First-principles data

Mo$_3$Ti, slab model of the (010) surface, approximately 9 Å thick, {110} in cubic notation, with tantalum replacing the outermost titanium | PBEsol | avg. NN distance r$_{NN}$: 2.657 Å | vertical distance between the top and bottom atoms: 6.662 Å | nearest-neighbour distance from a substitution site to the rest of the slab: 2.695 Å
orthorhombic Au$_3$InSn (space group Pmmn, no. 59), (100)-oriented surface, 11.1 Å slab | GAM (remark: doubtful: it includes the strain energy of another functional's geometry) | surface energy σ: 0.3 J/m²
ZnMoN2 (space group P63mc), (11-20) surface, 5.8 Å film | HSE06 | calculated minimum vertical band gap: 0.524 eV
orthorhombic Ru$_2$Si (space group Pnma, no. 62) | PBEsol | electronic DOS in a window of about ±0.4 eV centered on the Fermi energy: 0.781 states/eV per atom
tetragonal Al$_5$RuTaTi (space group P4/mmm, no. 123) | SOGGA | volume: 15 Å³/atom
tetragonal BiCCaLa$_2$ (space group P4/mmm, no. 123), point defect V$_{C}^{0}$, pure-element reservoirs, 30-atom supercell | r2SCAN | E$_{form}$: 1.2 eV
Rb2LiAsO4 (space group P21), Ba substituting for Rb (7-fold site), 1 in 8 | PET-OMat-S+D3(BJ) (machine-learned potential) | substitution energy E$_{sub}$: -1.1 eV
tetragonal YbNi$_2$B$_2$C (ytterbium nickel borocarbide) (space group I4/mmm, no. 139), (100)-oriented surface, 5.2 Å slab | PBEsol | E$_{vac}$ − E$_F$: 4.1 eV
rhombohedral Fe$_3$MnNi (space group R3m, no. 160) | PET-OMat-S (machine-learned potential) | lowest zone-center optical phonon frequency (negative if imaginary): 90.40 cm-1
hexagonal Pd$_3$V (space group P6$_3$/mmc, no. 194), (0001)-oriented surface, 6.6 Å slab | HISS (remark: doubtful: it includes the strain energy of another functional's geometry) | surface energy σ: 1.2 J/m²
tetragonal Rh$_2$W (space group I4$_1$/amd, no. 141), (001)-oriented surface, 17.2 Å slab | r2SCAN | electronic DOS in a window of about ±0.2 eV centered on the Fermi energy: 0.704 states/eV per atom
rhombohedral Cd$_7$Se$_6$Te (space group R3m, no. 160), point defect V$_{Cd}^{0}$ (site 7 of 7), pure-element reservoirs, 42-atom supercell | PBEsol | E$_{form}$: 3.2 eV
tetragonal FePt$_9$Zr$_2$ (space group P4/mmm, no. 123), point defect Fe$_{Pt}^{0}$ (site 4 of 4), 24-atom host supercell | PBEsol (remark: not the ground state) | electronic DOS in a window of about ±0.4 eV centered on the Fermi energy: 0.538 states/eV per atom | spin polarization near the Fermi level: -27.56 % | net spin magnetisation per cell: 12.12 μ_B | largest local spin magnetic moment μ$_{spin}$: 3.340 μ_B
Ni6AlTe2 (space group Cm), neutral Al interstitial, 36-atom cell | r2SCAN+SOC (remark: doubtful: a label or description may not fit the structure that was computed) | electronic DOS in a window of about ±0.4 eV centered on the Fermi energy: 0.654 states/eV per atom
orthorhombic HfN$_2$Zr (space group Pmmn, no. 59), (010)-oriented surface, 9.0 Å slab | r2SCAN | avg. NN distance r$_{NN}$: 2.210 Å | film thickness t from the outermost nuclear positions: 7.106 Å | shortest interatomic distance: 2.144 Å
hexagonal N$_2$OSnTi$_4$ (space group P$\bar{6}$m2, no. 187), (11$\bar{2}$0)-oriented surface, 4.6 Å slab | HSE06 | E$_{vac}$ − E$_F$: 3.2 eV
rhombohedral Cd$_3$Mg$_2$SeTe$_4$ (space group R3m, no. 160) | PBEsol | Debye temperature derived from elastic moduli: 171.2 K
monoclinic Fe$_2$MnPt$_8$ (space group C2/m, no. 12), (001)-oriented surface, 11.8 Å slab | HSE06 (remark: doubtful: it includes the strain energy of another functional's geometry) | surface energy σ: 1.9 J/m²
monoclinic SrIn$_2$O$_4$ (strontium indate) (space group P2$_1$/m, no. 11) | HSE06 | onset of the high-absorption region (α ≥ 10/μm): 4.829 eV | 589 nm reflectivity: 8.936 % | 589 nm refractive index: 1.853 | extinction coefficient at 589 nm: 0.000 | 193 nm refractive index: 2.111 | extinction coefficient at 193 nm: 0.359
monoclinic Mg$_2$SrZn$_9$ (space group C2/m, no. 12), point defect V$_{Zn}^{0}$ (site 1 of 3), 36-atom host supercell | r2SCAN | average displacement of first-nearest-neighbor atoms away from the defect site: -0.089 Å | displacement d$_{max}$ of the most displaced host atom: 0.090 Å
3R-CCl$_2$Lu$_2$, 2D sheet, N = 2 layers | r2SCAN | electron affinity χ: 4.6 eV
orthorhombic BaZn$_5$ (space group Cmcm, no. 63), point defect Ga$_{Zn}$ (site 2 of 3), on 1 of 20 sublattice sites | r2SCAN+D4 | substitution energy E$_{sub}$: -0.2 eV
orthorhombic Mg$_2$MnO$_3$ (space group Immm, no. 71), point defect Au$_{Mn}$, on 1 of 6 sublattice sites | PBEsol+DMFT | largest local d moment surviving at long times in the paramagnet: 4.836 μ_B | maximum equal-time d-shell moment: 4.851 μ_B
rhombohedral Au$_4$Mg$_2$ScSr (space group R$\bar{3}$m, no. 166), point defect V$_{Sr}^{0}$, pure-element reservoirs, 32-atom supercell | PET-MAD-S 1.6 (machine-learned potential) | E$_{form}$: 3.4 eV